[SevenNet-l3i5 (machine-learned potential)] Cs2ZnCl4F in P4/mmm (remark: doubtful: the cell and its end members may not have kept one structure): ΔH_mix relative to Cs2ZnF5 (P4/mmm) and Cs2ZnCl5 (P4/mmm) = -6.671 meV atom⁻¹